Calculated properties

According to r2SCAN-D4/SMD//B3LYP-D4, the splitting of the silicon–bromine bond of Si(SiH3)3–Br (a cluster mimicking silicon etched with a halogen) by HF2⁻ in water (1 further explicit water, etchant at 1 mol/L, associative path) (remark: this method missed its lab check; with so few waters the separated reactants lie too high, so the etchant seems too reactive) has a Gibbs energy of the reactant complex relative to the separated reactants (25 °C) of 32.8 kJ/mol, a Gibbs energy of the intermediate relative to the separated reactants (adduct, 25 °C) of -3.9 kJ/mol and a Gibbs energy of the product complex relative to the separated reactants (25 °C) of -26.0 kJ/mol.

According to PBE0-D3(BJ)/SMD//B3LYP-D4, the Ge(OH)3-SiH3 + OH⁻ + N(CH3)4⁺ reaction (aqueous, Ge-Si cleavage, SiGe cluster model) (3 further explicit waters, etchant at 1 mol/L, its parts already together, associative path) (remark: this method missed its lab check) has a Gibbs energy of the reactant complex relative to the separated reactants (25 °C) of -10.1 kJ/mol, a Gibbs energy of the first transition state relative to the separated reactants (Ge-O forms, 25 °C) of 24.8 kJ/mol, a Gibbs energy of the first intermediate relative to the separated reactants (adduct, 25 °C) of 7.0 kJ/mol, a Gibbs energy of the second transition state relative to the separated reactants (Ge-Si breaks, 25 °C) of 72.5 kJ/mol, a Gibbs energy of the second intermediate relative to the separated reactants (with the bond broken and a new group on the center, 25 °C) of 67.3 kJ/mol and a Gibbs energy of the third transition state relative to the separated reactants (H transfer, 25 °C) of 69.3 kJ/mol.

According to PBE0-D3(BJ)/SMD//B3LYP-D4, the breaking of the Zr-O bond in a cluster model of ZrO2, Zr(OH)3-OZr(OH)3, on reaction with HF2⁻ in the aqueous phase (3 further explicit waters, etchant at 1 mol/L, a path on which the metal first binds the new group) (remark: this method missed its lab check; includes the metal's uptake of water; the metal may hold too few waters; forms with a further bridge, which can be much lower, were left out) has a Gibbs energy of the reactant complex relative to the separated reactants (25 °C) of -38.1 kJ/mol, a Gibbs energy of the first transition state relative to the separated reactants (Zr-F forms, 25 °C) of -16.8 kJ/mol, a Gibbs energy of the first intermediate relative to the separated reactants (with the bond whole and a new group other than water on the metal, 25 °C) of -83.1 kJ/mol, a Gibbs energy of the second transition state relative to the separated reactants (Zr-F forms, 25 °C) of -48.2 kJ/mol, a Gibbs energy of the second intermediate relative to the separated reactants (with the bond whole and a new group other than water on the metal, 25 °C) of -118.4 kJ/mol and a Gibbs energy of the third transition state relative to the separated reactants (Zr-O forms and Zr-O breaks, 25 °C) of -70.6 kJ/mol.

At the ωB97M-V/C-PCM//B3LYP-D4 level, the aqueous-phase reaction of OH⁻ and N(CH3)4⁺ with the silicon cluster model SiH2F-SiH3 that breaks the Si–Si bond (3 further explicit waters, etchant at 1 mol/L, its parts already together, associative path) (remark: this method missed its lab check) shows a Gibbs energy of the reactant complex relative to the separated reactants (25 °C) of 31.7 kJ/mol, a Gibbs energy of the intermediate relative to the separated reactants (adduct, 25 °C) of -32.7 kJ/mol, a Gibbs energy of the second transition state relative to the separated reactants (Si-Si breaks and H transfer, 25 °C) of -12.0 kJ/mol and a Gibbs energy of the product complex relative to the separated reactants (25 °C) of -138.8 kJ/mol.

According to LC-ωPBE-D3(BJ)/SMD//B3LYP-D4, the aqueous-phase reaction of HF2⁻ with GeH2(GeH3)-GeH3 (Ge cluster model) that breaks the Ge-Ge bond (no further explicit waters, etchant at 1 mol/L, direct path with no adduct) (remark: this method missed its lab check; with so few waters the separated reactants lie too high, so the etchant seems too reactive) has a Gibbs energy of the reactant complex relative to the separated reactants (25 °C) of 26.3 kJ/mol, a Gibbs energy of the first transition state relative to the separated reactants (Ge-F forms and Ge-Ge breaks, 25 °C) of 151.6 kJ/mol, a Gibbs energy of the intermediate relative to the separated reactants (with the bond broken and a new group on the center, 25 °C) of 141.8 kJ/mol, a Gibbs energy of the second transition state relative to the separated reactants (H transfer, 25 °C) of 138.4 kJ/mol and a Gibbs energy of the product complex relative to the separated reactants (25 °C) of 41.8 kJ/mol.

At the ωB97M-V/C-PCM//B3LYP-D4 level, the aqueous cleavage of the Ge-H bond of Ge(SiH3)3-H (a cluster model of SiGe) by OH⁻ with N(CH3)4⁺ (3 further explicit waters, etchant at 1 mol/L, its parts already together, direct path with no adduct) (remark: this method missed its lab check) shows a Gibbs energy of the reactant complex relative to the separated reactants (25 °C) of 42.4 kJ/mol, a Gibbs energy of the intermediate relative to the separated reactants (with the bond broken and a new group on the center, 25 °C) of 113.9 kJ/mol and a Gibbs energy of the product complex relative to the separated reactants (25 °C) of 19.8 kJ/mol.

According to PBE0-D3(BJ)/SMD//B3LYP-D4, the aqueous-phase reaction of NH2O⁻ with the hydrogen-terminated Si10 cage that cleaves the SiH-Si bond at a corner representing the (111) surface (3 further explicit waters, etchant at 1 mol/L, associative path) (remark: this method missed its lab check) has a Gibbs energy of the reactant complex relative to the separated reactants (25 °C) of 24.0 kJ/mol, a Gibbs energy of the first transition state relative to the separated reactants (Si-O forms, 25 °C) of 36.5 kJ/mol, a Gibbs energy of the first intermediate relative to the separated reactants (adduct, 25 °C) of 11.2 kJ/mol, a Gibbs energy of the second intermediate relative to the separated reactants (with the bond broken and a new group on the center, 25 °C) of 56.2 kJ/mol, a Gibbs energy of the third transition state relative to the separated reactants (H transfer, 25 °C) of 81.5 kJ/mol and a Gibbs energy of the product complex relative to the separated reactants (25 °C) of 0.5 kJ/mol.

According to PBE0-D3(BJ)/SMD//B3LYP-D4, hydrolytic cleavage of the tungsten–oxygen bond of the WO3 model compound WO2(OH)-OWO2OH by H2O in an aqueous medium (no further explicit waters, etchant at 1 mol/L, hydrolysis) (remark: this method missed its lab check; includes the metal's uptake of water; the metal may hold too few waters; forms with a further bridge, which can be much lower, were left out) has a Gibbs energy of the reactant complex relative to the separated reactants (25 °C) of 2.0 kJ/mol, a Gibbs energy of the transition state relative to the separated reactants (W-O breaks, 25 °C) of 25.8 kJ/mol and a Gibbs energy of the product complex relative to the separated reactants (25 °C) of 17.5 kJ/mol.

According to PBE0-D3(BJ)/SMD//B3LYP-D4, the aqueous cleavage of the Si-O bond of Si(OH)3-OSO2OH (a cluster model of SiO2 in sulfuric acid) by H3PO4 with H3O⁺ (3 further explicit waters, etchant at 1 mol/L, its parts already together, associative path) (remark: this method missed its lab check) has a Gibbs energy of the reactant complex relative to the separated reactants (25 °C) of -22.4 kJ/mol, a Gibbs energy of the first transition state relative to the separated reactants (Si-O forms and H transfer, 25 °C) of 25.6 kJ/mol, a Gibbs energy of the first intermediate relative to the separated reactants (adduct, 25 °C) of 15.7 kJ/mol, a Gibbs energy of the second transition state relative to the separated reactants (H transfer, 25 °C) of 9.1 kJ/mol, a Gibbs energy of the second intermediate relative to the separated reactants (adduct, 25 °C) of 4.1 kJ/mol and a Gibbs energy of the third transition state relative to the separated reactants (Si-O breaks, 25 °C) of 7.1 kJ/mol.

According to PBE0-D3(BJ)/SMD//B3LYP-D4, the aqueous reaction in which H2O2 combined with NH3 oxidizes the silicon–silicon bond of SiF3-SiH3 (a molecular model of silicon) (3 further explicit waters, etchant at 1 mol/L, its parts already together, multistep oxidation) (remark: this method missed its lab check) has a Gibbs energy of the reactant complex relative to the separated reactants (25 °C) of 31.5 kJ/mol, a Gibbs energy of the first transition state relative to the separated reactants (Si-O forms, 25 °C) of 36.2 kJ/mol, a Gibbs energy of the first intermediate relative to the separated reactants (adduct, 25 °C) of 31.2 kJ/mol, a Gibbs energy of the second intermediate relative to the separated reactants (adduct, 25 °C) of -16.2 kJ/mol, a Gibbs energy of the third transition state relative to the separated reactants (Si-O forms, Si-Si breaks, O-O breaks and H transfer, 25 °C) of 5.9 kJ/mol and a Gibbs energy of the product complex relative to the separated reactants (25 °C) of -546.7 kJ/mol.

At the ωB97M-V/SMD//B3LYP-D4 level, Si–C bond cleavage in the low-k organosilicate cluster model Si(OH)F2–CH3 by two HF molecules in aqueous solution (3 further explicit waters, etchant at 1 mol/L, its parts already together, associative path) (remark: this method missed its lab check) shows a Gibbs energy of the reactant complex relative to the separated reactants (25 °C) of 30.6 kJ/mol, a Gibbs energy of the intermediate relative to the separated reactants (adduct, 25 °C) of 43.1 kJ/mol, a Gibbs energy of the second transition state relative to the separated reactants (Si-C breaks and 3 H transfers, 25 °C) of 136.9 kJ/mol and a Gibbs energy of the product complex relative to the separated reactants (25 °C) of -90.6 kJ/mol.

At the ωB97M-V/C-PCM//B3LYP-D4 level, the aqueous-phase reaction of OH⁻ and N(CH3)4⁺ with the silicon cluster model Si(SiH3)3-SiH3 that breaks the Si–Si bond (3 further explicit waters, etchant at 1 mol/L, its parts already together, associative path) (remark: this method missed its lab check) shows a Gibbs energy of the reactant complex relative to the separated reactants (25 °C) of 40.6 kJ/mol, a Gibbs energy of the first transition state relative to the separated reactants (Si-O forms, 25 °C) of 41.6 kJ/mol, a Gibbs energy of the first intermediate relative to the separated reactants (adduct, 25 °C) of 32.7 kJ/mol, a Gibbs energy of the second transition state relative to the separated reactants (Si-Si breaks, 25 °C) of 54.9 kJ/mol, a Gibbs energy of the second intermediate relative to the separated reactants (with the bond broken and a new group on the center, 25 °C) of 40.1 kJ/mol and a Gibbs energy of the third transition state relative to the separated reactants (H transfer, 25 °C) of 43.5 kJ/mol.

According to r2SCAN-D4/SMD//B3LYP-D4, the aqueous cleavage of the Zr-O bond of Zr(OH)3-OZr(OH)3 (a cluster model of ZrO2) by NH2OH (by its O) (3 further explicit waters, etchant at 1 mol/L, a path on which the metal first binds the new group) (remark: this method missed its lab check; includes the metal's uptake of water; the metal may hold too few waters; forms with a further bridge, which can be much lower, were left out) has a Gibbs energy of the reactant complex relative to the separated reactants (25 °C) of -58.5 kJ/mol, a Gibbs energy of the intermediate relative to the separated reactants (with the bond whole and a new group other than water on the metal, 25 °C) of -94.4 kJ/mol, a Gibbs energy of the second transition state relative to the separated reactants (Zr-O breaks, 25 °C) of -46.4 kJ/mol and a Gibbs energy of the product complex relative to the separated reactants (25 °C) of -75.3 kJ/mol.

According to ωB97M-V/C-PCM//B3LYP-D4, Ge-H bond cleavage in Ge(SiH3)3-H (SiGe cluster model) by aqueous NH2O⁻ (3 further explicit waters, etchant at 1 mol/L, associative path) (remark: this method missed its lab check) has a Gibbs energy of the reactant complex relative to the separated reactants (25 °C) of 30.0 kJ/mol, a Gibbs energy of the first transition state relative to the separated reactants (Ge-O forms, 25 °C) of 96.0 kJ/mol, a Gibbs energy of the intermediate relative to the separated reactants (adduct, 25 °C) of 80.1 kJ/mol, a Gibbs energy of the second transition state relative to the separated reactants (Ge-H breaks and H transfer, 25 °C) of 125.1 kJ/mol and a Gibbs energy of the product complex relative to the separated reactants (25 °C) of 39.7 kJ/mol.

At the ωB97M-V/SMD//B3LYP-D4 level, the NH3-promoted aqueous hydrolysis of the Si-Si bond of SiH2F-SiH3 (Si cluster model) (3 further explicit waters, etchant at 1 mol/L, associative path) (remark: this method missed its lab check) shows a Gibbs energy of the reactant complex relative to the separated reactants (25 °C) of 25.7 kJ/mol, a Gibbs energy of the first transition state relative to the separated reactants (Si-O forms and 2 H transfers, 25 °C) of 40.7 kJ/mol, a Gibbs energy of the first intermediate relative to the separated reactants (adduct, 25 °C) of 15.4 kJ/mol, a Gibbs energy of the second transition state relative to the separated reactants (Si-Si breaks, 25 °C) of 40.3 kJ/mol, a Gibbs energy of the second intermediate relative to the separated reactants (with the bond broken and a new group on the center, 25 °C) of 27.5 kJ/mol and a Gibbs energy of the product complex relative to the separated reactants (25 °C) of -98.1 kJ/mol.

At the LC-ωPBE-D3(BJ)/SMD//B3LYP-D4 level, acid hydrolysis of the Si–N bond in the silicon nitride cluster model Si(NH2)2(OH)-NHSiH3 by H3O⁺ in aqueous solution (6 further explicit waters, etchant at 1 mol/L, associative path) (remark: this method missed its lab check) shows a Gibbs energy of the reactant complex relative to the separated reactants (25 °C) of -19.4 kJ/mol, a Gibbs energy of the first transition state relative to the separated reactants (Si-O forms, 25 °C) of 1.8 kJ/mol, a Gibbs energy of the first intermediate relative to the separated reactants (adduct, 25 °C) of -23.2 kJ/mol, a Gibbs energy of the second transition state relative to the separated reactants (2 H transfers, 25 °C) of -14.7 kJ/mol, a Gibbs energy of the second intermediate relative to the separated reactants (adduct, 25 °C) of -18.4 kJ/mol and a Gibbs energy of the third intermediate relative to the separated reactants (adduct, 25 °C) of -73.9 kJ/mol.

According to ωB97M-V/C-PCM//B3LYP-D4, Si(NH2)2F-N(SiH3)2 + HO2⁻ (O-O intact) in aqueous solution, Si-N bond cleavage (silicon nitride cluster model) (3 further explicit waters, etchant at 1 mol/L, associative path) (remark: this method missed its lab check) has a Gibbs energy of the reactant complex relative to the separated reactants (25 °C) of 21.0 kJ/mol, a Gibbs energy of the first transition state relative to the separated reactants (Si-O forms and H transfer, 25 °C) of 43.1 kJ/mol, a Gibbs energy of the first intermediate relative to the separated reactants (adduct, 25 °C) of -10.2 kJ/mol, a Gibbs energy of the second transition state relative to the separated reactants (H transfer, 25 °C) of 2.3 kJ/mol, a Gibbs energy of the second intermediate relative to the separated reactants (adduct, 25 °C) of 3.3 kJ/mol and a Gibbs energy of the third transition state relative to the separated reactants (Si-O forms and 2 H transfers, 25 °C) of 36.4 kJ/mol.

According to ωB97M-V/SMD//B3LYP-D4, Si–N bond scission by aqueous HF/H3PO4 in the SiN_x model cluster Si(NH2)(OH)2-NH2 (3 further explicit waters, etchant at 1 mol/L, its parts already together, associative path) (remark: this method missed its lab check) has a Gibbs energy of the reactant complex relative to the separated reactants (25 °C) of -5.7 kJ/mol, a Gibbs energy of the first transition state relative to the separated reactants (Si-O forms, 25 °C) of 1.8 kJ/mol, a Gibbs energy of the first intermediate relative to the separated reactants (adduct, 25 °C) of -75.1 kJ/mol, a Gibbs energy of the second transition state relative to the separated reactants (Si-F forms and 2 H transfers, 25 °C) of -30.1 kJ/mol, a Gibbs energy of the second intermediate relative to the separated reactants (adduct, 25 °C) of -99.6 kJ/mol and a Gibbs energy of the third transition state relative to the separated reactants (Si-O breaks, 25 °C) of -44.8 kJ/mol.

At the ωB97M-V/C-PCM//B3LYP-D4 level, the aqueous oxidation of the Si-P bond of Si(OH)3-PH2 (a cluster model of phosphorus-doped silicon) by peracetic acid (3 further explicit waters, etchant at 1 mol/L, multistep oxidation) (remark: this method missed its lab check) shows a Gibbs energy of the reactant complex relative to the separated reactants (25 °C) of 24.7 kJ/mol, a Gibbs energy of the first transition state relative to the separated reactants (P-O forms, O-O breaks and H transfer, 25 °C) of 89.6 kJ/mol, a Gibbs energy of the first intermediate relative to the separated reactants (with the bond whole after the oxidant has split, 25 °C) of -312.0 kJ/mol, a Gibbs energy of the second transition state relative to the separated reactants (Si-O forms, 25 °C) of -283.4 kJ/mol, a Gibbs energy of the second intermediate relative to the separated reactants (adduct after the oxidant has split, 25 °C) of -295.6 kJ/mol and a Gibbs energy of the product complex relative to the separated reactants (25 °C) of -409.7 kJ/mol.